First-principles data

When the Ru_Mo + H_i defect complex in molybdenum (Mo) (Im-3m) (periodic simulation cell of 108 sites) is calculated with RPBE on rescaled r2SCAN geometries (remark: not checked against measurements; only an order of magnitude, with no vibrational entropy), the equilibrium log₁₀[c_pair/(c1 c2)] in dilute solution at 100 °C (c1 and c2 for unpaired atoms, all concentrations per host atom) is 2.2 and the equilibrium log₁₀[c_pair/(c1 c2)] in dilute solution at 400 °C (c1 and c2 for unpaired atoms, all concentrations per host atom) is 1.7.
We ran RPBE on rescaled r2SCAN geometries on the Ni_Cu–P_Cu defect pair in copper (Cu) (Fm-3m) (periodic simulation cell of 108 sites) (remark: not checked against measurements; may not be converged with the k-mesh; only an order of magnitude, with no vibrational entropy) and found that its equilibrium log₁₀[c_pair/(c1 c2)] in dilute solution at 100 °C (c1 and c2 for unpaired atoms, all concentrations per host atom) is 2.9 and its equilibrium log₁₀[c_pair/(c1 c2)] in dilute solution at 400 °C (c1 and c2 for unpaired atoms, all concentrations per host atom) is 2.2.